Simulation summary

| Crystal | Space group | Theory | Highest polar LO phonon frequency [cm⁻¹] |
|---|---|---|---|
| RbGaH2AsO4F3 | #15 | r²SCAN | 3281 |
| indium molybdenum oxide In6MoO12 | #148 | r²SCAN | 695 |
| Ag3TaSe2S2 | #35 | r2SCAN and r2SCAN+rVV10 | 391 |
| Sr2AlGeP | #11 | r2SCAN and r2SCAN+rVV10 | 482 |